Calculated properties

At the r2SCAN+rVV10 level, the (010) facet of monoclinic Y-Ni-Zn compound YNiZn3 [#11] (8.0 Å film) shows a work function of 3.81 eV.
According to PBEsol, a neutral La-site vacancy (site 5 of 5) in tetragonal La-In-Sn compound La14InSn [#123] (32-atom cell, from the pure elements) has a formation energy of 1.50 eV.